crystal & system & method & remark & In 1s binding energy shift in the initial-state approximation, relative to the In mean in the pristine film [eV] & initial-state indium 1s core-electron binding energy minus that of the same atom without the defect [eV] \\
\hline
amorphous 2:1:1 indium-gallium-zinc oxide & In atom (neighbours O at 2.10, 2.14, 2.19 and 2.25 Å; H at 1.83 Å; nearest metal Ga at 3.17 Å; 1.83 Å from the defect) at an O vacancy holding one H (charge +1; as H on metal; the missing O was bonded to 2 In and 1 Ga; nearest metals In at 2.1 Å, In at 2.1 Å, Ga at 2.8 Å, Zn at 3.7 Å and Ga at 3.9 Å) & DFT (r2SCAN) & not checked against measurements; a learned potential made the glass; includes a lasting rearrangement of the glass; without the cell's charged background, about 0.2 eV higher per unit of positive charge; with the core hole its sign may differ & 0.52 & 0.52 \\
amorphous form of InGaZnO4 & In atom (bonded to 6 O; 3.87 Å from the defect) at interstitial H (charge +1; as a hydroxyl; nearest metals Ga at 2.5 Å, Zn at 2.6 Å, Zn at 2.7 Å, In at 2.7 Å and Zn at 3.1 Å) & DFT (r2SCAN) & not checked against measurements; a learned potential made the glass; without the cell's charged background, about 0.2 eV higher per unit of positive charge; with the core hole its sign may differ & 0.36 & 0.00 \\
amorphous form of In2O3 & In atom (bonded to 5 O; to 6 O without the defect; 2.85 Å from the defect) at an O vacancy holding two H (charge +2; as one H on metal and a hydroxyl; the missing O was bonded to 4 In; nearest metals In at 2.1 Å, In at 2.5 Å, In at 2.8 Å, In at 2.9 Å and In at 3.5 Å) & DFT (r2SCAN) & not checked against measurements; a learned potential made the glass; without the cell's charged background, about 0.2 eV higher per unit of positive charge; with the core hole its sign may differ & -0.13 & -0.04 \\
amorphous 3:1:2 indium-gallium-zinc oxide & In atom (with a share of the trapped electrons; neighbours O at 2.23, 2.25, 2.28 and 2.30 Å; nearest metal Zn at 3.10 Å; 1.66 Å from the defect) at an O vacancy holding one H (charge -1; as H on metal; the missing O was bonded to 3 In and 1 Zn; nearest metals In at 1.7 Å, In at 2.1 Å, In at 2.5 Å, In at 2.7 Å and Zn at 3.7 Å) & DFT (r2SCAN) & not checked against measurements; a learned potential made the glass; it may ionize in a larger cell; metals trap two of the electrons, and in HSE06 such forms are almost never as stable as charge +1; without the cell's charged background, about 0.2 eV higher per unit of positive charge; with the core hole its sign may differ & 0.28 & 0.38 \\
amorphous In-Zn-O with In:Zn = 1:1 & In atom (with a share of the trapped electrons; neighbours O at 2.13, 2.21, 2.29 and 2.36 Å; nearest metal Zn at 2.83 Å; 1.67 Å from the defect) at an O vacancy (charge 0; the missing O was bonded to 2 In and 1 Zn; nearest metals Zn at 1.7 Å, In at 1.7 Å, In at 2.1 Å, In at 3.2 Å and In at 3.4 Å) & DFT (r2SCAN) & not checked against measurements; a learned potential made the glass; with the core hole its sign may differ & 0.48 & 0.46 \\
amorphous 4:1:1 indium-gallium-zinc oxide & In atom (bonded to 6 O; 2.44 Å from the defect) at interstitial H (charge +1; as a hydroxyl; nearest metals In at 2.4 Å, In at 2.8 Å, In at 2.8 Å, In at 2.9 Å and Ga at 3.0 Å) & DFT (r2SCAN) & not checked against measurements; a learned potential made the glass; without the cell's charged background, about 0.2 eV higher per unit of positive charge; with the core hole its sign may differ & 0.38 & 0.05 \\
amorphous In-Ga-Zn oxide (In:Ga:Zn = 2:1:2) & In atom (bonded to 5 O; 3.41 Å from the defect) at interstitial H (charge +1; as a hydroxyl; nearest metals In at 2.5 Å, Zn at 2.7 Å, In at 2.8 Å, Ga at 2.9 Å and In at 3.1 Å) & DFT (r2SCAN) & not checked against measurements; a learned potential made the glass; without the cell's charged background, about 0.2 eV higher per unit of positive charge; with the core hole its sign may differ & 0.21 & 0.01 \\
amorphous 3:1:1 indium-gallium-zinc oxide & In atom (bonded to 5 O; 3.93 Å from the defect) at an O vacancy (charge +2; the missing O was bonded to 3 In; nearest metals In at 2.2 Å, In at 2.2 Å, In at 2.7 Å, In at 3.4 Å and In at 3.6 Å) & DFT (r2SCAN) & not checked against measurements; a learned potential made the glass; includes a lasting rearrangement of the glass; without the cell's charged background, about 0.2 eV higher per unit of positive charge; with the core hole its sign may differ & 0.43 & 0.23 \\
amorphous In-Ga-O with In:Ga = 3:1 & In atom (bonded to 6 O; 3.24 Å from the defect) at interstitial H (charge +1; as a hydroxyl; nearest metals In at 2.5 Å, In at 2.7 Å, In at 2.7 Å, Ga at 2.8 Å and Ga at 2.9 Å) & DFT (r2SCAN) & not checked against measurements; a learned potential made the glass; includes a lasting rearrangement of the glass; without the cell's charged background, about 0.2 eV higher per unit of positive charge; with the core hole its sign may differ & -0.44 & 0.06 \\
amorphous In-Ga-Zn oxide (In:Ga:Zn = 10:1:1) & In atom (bonded to 5 O; 2.88 Å from the defect) at interstitial H (charge +1; as a hydroxyl; nearest metals In at 2.5 Å, In at 2.6 Å, In at 2.7 Å, In at 2.9 Å and In at 3.1 Å) & DFT (r2SCAN) & not checked against measurements; a learned potential made the glass; includes a lasting rearrangement of the glass; without the cell's charged background, about 0.2 eV higher per unit of positive charge; with the core hole its sign may differ & 0.19 & 0.00 \\
amorphous 1:3:2 indium-gallium-zinc oxide & In atom (bonded to 6 O; 2.74 Å from the defect) at interstitial H (charge +1; as a hydroxyl; nearest metals Zn at 2.4 Å, Ga at 2.4 Å, In at 2.7 Å, Zn at 3.1 Å and In at 3.1 Å) & DFT (r2SCAN) & not checked against measurements; a learned potential made the glass; without the cell's charged background, about 0.2 eV higher per unit of positive charge; with the core hole its sign may differ & 0.27 & 0.09 \\
amorphous 5:1:3 indium-gallium-zinc oxide & In atom (bonded to 5 O; 3.14 Å from the defect) at an O vacancy holding two H (charge +2; as one H on metal and a hydroxyl; the missing O was bonded to 3 In and 1 Zn; nearest metals In at 2.1 Å, In at 2.1 Å, In at 2.6 Å, Zn at 2.7 Å and In at 3.6 Å) & DFT (r2SCAN) & not checked against measurements; a learned potential made the glass; includes a lasting rearrangement of the glass; without the cell's charged background, about 0.2 eV higher per unit of positive charge; with the core hole its sign may differ & -0.25 & -0.13 \\
amorphous 5:1:6 indium-gallium-zinc oxide & In atom (neighbours O at 2.03, 2.09, 2.10, 2.16 and 2.37 Å; nearest metal In at 3.09 Å; 2.66 Å from the defect) at interstitial H (charge +1; as a hydroxyl; nearest metals In at 2.6 Å, In at 2.6 Å, In at 2.7 Å, In at 2.8 Å and Zn at 3.5 Å) & DFT (r2SCAN) & not checked against measurements; a learned potential made the glass; includes a lasting rearrangement of the glass; without the cell's charged background, about 0.2 eV higher per unit of positive charge; with the core hole its sign may differ & 0.27 & 0.36 \\